First-principles data

CsCl-type LuCd (space group Pm-3m) by HSE06 -> density of electronic states g(E) within roughly 0.2 eV on either side of the Fermi level 0.537 states/eV per atom, mean Fermi speed 7.027 10⁵ m/s
RuIrO4 (space group I41md) by MACE-MPA-0 (machine-learned potential) -> compression modulus 249 GPa
monoclinic NbW₃S₇Se (space group Cm), two-dimensional structure, 2 layers thick by r2SCAN+D3(BJ) (remark: doubtful) -> vacuum work function 5.92 eV
tetragonal VMnNi₁₄ (space group P4/mmm) by r²SCAN (remark: doubtful) -> density of electronic states g(E) within roughly 0.4 eV on either side of the Fermi level 1.012 states/eV per atom, spin polarisation of the electronic states near the Fermi level -58.69 %, largest atomic spin magnetic moment 3.659 Bohr magnetons
TiTa2Mo6 (space group P-31m), (10-10) surface, 13.3 Å film by PBEsol -> density of electronic states g(E) within roughly 0.2 eV on either side of the Fermi level 0.822 states/eV per atom
paramelaconite (Cu₄O₃), W incorporated on the Cu sublattice (4-fold site), sublattice concentration 1/16 by r²SCAN -> a 5.902 Å, lattice constant c 9.913 Å, average distance from the impurity site to the 4 nearest atoms 1.926 Å, per-atom volume change ΔV/V0 3.848 %
monoclinic BaCaPdAg (space group C2) by HSE06 -> average volume per atom 29.9 A^3/atom
PtSTe (space group C2/m), neutral S-on-Pt antisite, 36-atom cell, from the pure elements by r²SCAN (remark: doubtful: it includes the strain energy of another functional's geometry) -> ΔEf 2.41 eV